Simulation summary

Y6Pb8OF32 in R-3, #148 by DFT-HSE06 → computed smallest direct gap 5.62 eV, computed E_g (with SOC) 5.03 eV, computed smallest direct gap including spin–orbit coupling (SOC) 5.06 eV
Ir3Rh3Mo2 in Pm, #6 by DFT-r2SCAN → nearest-neighbour bond length d(Rh–Ir) 2.68 Å, nearest-neighbour bond length d(Mo–Ir) 2.69 Å, closest Rh–Rh contact distance 2.69 Å
YRhZn in P-62m by DFT-r2SCAN → Y 4d PDOS at E_F (states/eV/Y atom) 0.58, Rh 4d PDOS at E_F (states/eV/Rh atom) 0.30, Zn 3d PDOS at E_F (states/eV/Zn atom) 0.008
SnFeF4 in P-1, #2 by r2SCAN+U → C11 73.8 GPa, C12 29.8 GPa, C13 32.3 GPa, C22 70.3 GPa, C23 24.8 GPa, C33 90.3 GPa